Within DFT-HSE06, the (110) surface of PuIn [P4/mmm] (6.6 Å film) is found to have a vacuum work function of 3.50 eV.
Within DFT-HSE06, Ba2SnSb2 [C2/m] is found to have a calculated electronic band gap of 0.00 eV.